Computed values

Within AM05, cubic Ba4LiO12Ta3 (space group Im-3m, #229) is found to have a calculated widest gap near the Fermi level of 2.891 eV and a calculated gap between filled and empty levels of 2.891 eV. The (010) face of monoclinic Ca3Pd4Sn2 (space group C2/m, #12) (film 9.0 angstroms in thickness) was studied in vdW-DF2 (remark: doubtful), where its density of states within about 0.2 eV of the Fermi level equals 0.621 states/eV per atom. Mercury-site indium (site 2 of 2) in trigonal Hg2MgTe6Zn3 (space group P3m1, #156) (1 out of 8) was studied in HSE06 (remark: doubtful: it includes the strain energy of another functional's geometry), where its substitution energy equals 0.6 eV. Within EV93, silicon-site bismuth in tetragonal LaMgRhSi2 (space group I-4m2, #119) (1 out of 10) is found to have a density of states within about 0.4 eV of the Fermi level of 0.447 states/eV per atom. Within r2SCAN, the (100) face of orthorhombic GeOSe2Sr (space group P212121, #19) (film 9.3 angstroms in thickness) is found to have an ionization energy of 5.6 eV. Within r²SCAN+rVV10, tetragonal Ba2O9V5 (space group P4/mmm, #123) is found to have a density of states within about 0.4 eV of the Fermi level of 0.354 states/eV per atom. Oxygen-site sulfur (site 3 of 6) in α-CuI2O6 (1 out of 24) was studied in PBEsol+D3(BJ) (remark: doubtful: the run may have ended in a false, metastable or unconverged electronic or spin state), where its net spin moment of the cell equals 2 μB and its largest spin moment on one atom equals 0.574 μB. A 2D slab of monoclinic GeO6Pd2 (space group C2/m, #12) (2-layer-thick film) was studied in HSEsol, where its calculated smallest direct gap equals 3.278 eV. A neutral calcium monovacancy in tetragonal CaCuGe2Pt (space group I-4m2, #119) (supercell of 25 atoms) was studied in HSE06, where its density of states within about 0.4 eV of the Fermi level equals 0.369 states/eV per atom. Within PBEsol, a (100) film of Ag3Sn (about 9 Å thick ({11-20} on the underlying hexagonal axes), with Cu for the outermost Ag) is found to have a work function of 4.4 eV. The (11-20) face of rhombohedral N2ScZr (space group R-3m, #166) (film 9.6 angstroms in thickness) was studied in WC, where its work function equals 2.0 eV. Within PBEsol, monoclinic AgCa2MoO6 (space group C2/m, #12) is found to have a density of states within about 0.4 eV of the Fermi level of 0.238 states/eV per atom.